## low quartz (SiO<sub>2</sub>), substitutional Cr on the Si site (Cr<sub>Si</sub>), charge -1, spin 3/2, about C2 symmetry, nucleus: Si with 4 O at 1.57 to 1.63 Å, 3.2 Å from the atom with the most spin, mean of 2 alike
r2SCAN on HSE06 geometries results
Voronoi atomic spin population ρ: 0.010 electrons

## c-Si, Au–H complex (Au<sub>Si</sub>–H<sub>i</sub>), charge +1, spin 1/2, about C1 symmetry, nucleus: Au with 1 H at 1.73 Å and 4 Si at 2.36 to 2.60 Å, part of the defect, 2.49 Å from the atom with the most spin
r2SCAN on HSE06 geometries results
Voronoi atomic spin population ρ: 0.139 electrons

## 4H-SiC, substitutional O on the C site (O<sub>C</sub>), 4H polytype, charge +1, spin 1/2, on the hexagonal site of C, about Cs symmetry, nucleus: Si with 4 C at 1.87 to 1.89 Å, 2.89 Å from the atom with the most spin
r2SCAN on HSE06 geometries results
Voronoi atomic spin population ρ: 0.026 electrons

## beta-Si3N4 (P63/m), Ti on Si's site, charge -2, spin 1, about Cs symmetry, nucleus: Si with 4 N at 1.67 to 1.76 Å, 3.32 Å from the atom with the most spin, mean of 2 alike
PBEsol on HSE06 geometries results
Voronoi atomic spin population ρ: 0.008 electrons

## baddeleyite-type HfO<sub>2</sub>, O self-interstitial (O<sub>i</sub>), charge +1, spin 1/2, about C1 symmetry, nucleus: Hf with 7 O at 2.04 to 2.29 Å, 3.58 Å from the atom with the most spin
PBEsol on HSE06 geometries results
Voronoi atomic spin population ρ: -0.002 electrons

## zinc-blende SiGe (F-43m), vacancy of Ge next to a vacancy of Si, an ordered alloy, charge +1, spin 1/2, about Cs symmetry, nucleus: Si with 4 Ge at 2.40 Å, 11.74 Å from the atom with the most spin
DD-PBE0 on HSE06 geometries results
Voronoi atomic spin population ρ: 0.008 electrons

## ZB InP, vacancy on the In sublattice (V<sub>In</sub>), charge -1, spin 1, about C2v symmetry, nucleus: In with 4 P at 2.53 to 2.59 Å, 4.86 Å from the atom with the most spin, mean of 4 alike
DD-PBE0 on HSE06 geometries results
remark: a lower, rearranged state exists; the ground state is unsure
Voronoi atomic spin population ρ: 0.008 electrons